## PbCdSn₂Te₄ (space group #47)
r2SCAN results
ΔEf: -0.36 eV per atom